Calculated properties

Formula	Symmetry	Case	Theory	Remark	Lowest plasmon energy (best-conducting or mean polarization) [eV]
MgPd2Si	Fm-3m	-	r2SCAN, for the best-conducting or the mean polarisation	-	17.32
LuPdPb	P-62m	wavelength: 633, thickness: 10	PBE, for the best-conducting or the mean polarisation	-	12.62
Ti2Se2S	Immm	wavelength: 633, thickness: 200	PBEsol, for the best-conducting or the mean polarisation	-	20.13
Cs₂PtSn₂	Cmmm	-	r2SCAN+rVV10, for the best-conducting or the mean polarisation	-	1.91
Li₂MgGe₃	P2/m	-	r2SCAN, for the best-conducting or the mean polarisation	-	15.26
BaTaS₃	P6₃/mmc	-	r2SCAN+rVV10, for the best-conducting or the mean polarisation	-	1.45
Y₄CI₅	C2/m	-	r2SCAN+rVV10, for the best-conducting or the mean polarisation	-	0.85
ThAl₂	P6/mmm	-	r2SCAN, for the best-conducting or the mean polarisation	-	13.90
BaZn₂Ge₂	I4/mmm	-	r2SCAN, for the best-conducting or the mean polarisation	-	12.73
Ba2TaO4	I4/mmm	-	r2SCAN, for the best-conducting or the mean polarisation	-	1.96
CeMg2Si2-type BaPd₂As₂	-	-	r2SCAN+rVV10, for the best-conducting or the mean polarisation	-	12.53
Li2Mg2In	R-3m	wavelength: 300, thickness: 10	r2SCAN, for the best-conducting or the mean polarisation	-	11.15
CaCuSb₂	P4/nmm	wavelength: 633, thickness: 10	PBEsol, for the best-conducting or the mean polarisation	-	2.32
LiMgCdIn	F-43m	-	r2SCAN, for the best-conducting or the mean polarisation	above a zero of ε1 at 0.92 eV that is too damped to count	10.18
HfRe	Pm-3m	-	r2SCAN, for the best-conducting or the mean polarisation	-	15.65
BaGaGe	P-6m2	-	r2SCAN, for the best-conducting or the mean polarisation	-	11.44